compound	space group	case	method	remark	ΔE_sub [eV]
Mo5B2P	Fmmm	Se substituting for P, 1 in 4	MACE-MPA-0 (machine-learned potential)	-	2.3
CdP2	Pna21	Br substituting for P (site 2 of 2), 1 in 16	HSE06	-	0.4
GaGe5Mn6Zr	P-6m2	silicon substituting for germanium (site 4 of 4), on 1 of 15 sublattice sites	PBEsol	-	-0.2
Se2Te4Zr3	P-3m1	chlorine substituting for selenium, on 1 of 8 sublattice sites	rVV10	-	-0.6
CdSiP2	I-42d	Se substituting for Si, 1 in 8	LDA	-	2.8
neptunium (Np)	P4/nmm	yttrium on a lattice site (site 2 of 2), on 1 of 32 sublattice sites	r2SCAN	-	2.2
Al2CuIr	Fm-3m	zinc substituting for aluminum, on 1 of 16 sublattice sites	PBEsol	-	0.7
SSeTeZn3	Pm	antimony substituting for tellurium (site 1 of 2), on 1 of 4 sublattice sites	HSE06	doubtful: it includes the strain energy of another functional's geometry	1.9
wurtz-stannite Ag2CdGeS4	-	arsenic substituting for sulfur (site 2 of 3), on 1 of 16 sublattice sites	HSE06	-	1.7
TaSi2	P3212	Na substituting for Ta, 1 in 9	r2SCAN	-	4.0
rock-salt ScS	Fm-3m	K substituting for Sc, 1 in 16	PET-OMat-S (machine-learned potential)	-	1.6
Se8V9	P1	sulfur substituting for selenium (site 2 of 8), on 1 of 16 sublattice sites	PET-MAD-S 1.6 (machine-learned potential)	-	-0.4